Calculated properties

Na2UO4 (space group Pbam) was studied in r2SCAN, where its calculated Eg^dir equals 2.15 eV.
Within HSE06, rhombohedral As2HfK2O6 (space group R-3m, #166) is found to have a calculated Eg^dir of 5.17 eV and a calculated band gap including spin-orbit coupling of 4.76 eV.